tetragonal Ca2 N1 Na1 Se1 [P4/mmm] by AK13 → computed band gap E_g 1.75 eV
monoclinic La5 Sb6 Y1(010) [C2/m], 20.4-Å-thick slab by HISS (remark: doubtful: it includes the strain energy of another functional's geometry) → surface energy σ 1.04 J m⁻²
orthorhombic Cs3 F1 H2(001) [Immm], 6.5-Å-thick slab by SCAN+rVV10 (remark: doubtful: it includes the strain energy of another functional's geometry) → surface energy σ 0.29 J m⁻²
BaCaAs2 [P-6m2] by PBEsol → formation energy from the elements -1.08 eV atom⁻¹
monoclinic In5 S2 Se1 Te2 [C2/m], neutral native sulfur interstitial, supercell size: 30 atoms, reference: pure elements by optB88-vdW (remark: doubtful: it includes the strain energy of another functional's geometry) → defect formation energy 0.97 eV
hexagonal B1 C1 Na1(112̄0) [P6₃/mmc], 7.0-Å-thick slab by HLE17 → ionisation energy 3.48 eV
cubic Al1 Nb1 Ti1 W1 [F4̄3m] by r2SCAN+SOC → electronic DOS in a window of about ±0.2 eV centered on the Fermi energy 0.292 states/eV per atom, average Fermi velocity 1.766 10⁵ m/s
trigonal Pt2 S5 Se1 Ti1 [P3m1] by optB88-vdW (remark: doubtful: it includes the strain energy of another functional's geometry) → formation energy from the elements -0.84 eV atom⁻¹
tetragonal As1 Ba1 Nb1 [P4/nmm], neutral oxygen in an interstitial position, supercell size: 24 atoms, reference: pure elements by LDA (remark: doubtful: it includes the strain energy of another functional's geometry) → defect formation energy -4.12 eV
y-Y₂Si₂O₇, cadmium incorporated on the yttrium sublattice, 1 of 8 replaced by GAM → net spin magnetization integrated over the cell 1 Bohr magnetons, maximum site-projected spin moment 0.218 Bohr magnetons
Li2O [P42/mnm], (001) surface, 13.8 Å film by HSE06 → ionisation energy 5.84 eV
monoclinic C4 Mo1 Ti3(010) [C2/m], 4.6-Å-thick slab by PBEsol → electronic DOS in a window of about ±0.2 eV centered on the Fermi energy 0.538 states/eV per atom